DFT results

compound & space group & case & method & volume in PBE+MBD [Å³ per atom] & lattice energy in PBE+MBD [kJ/mol] \\
\hline
NF₃ & P6₃mc, no. 186 & scheme: MBD, parts: molecules & PBE+MBD & 17.03 & 12.5 \\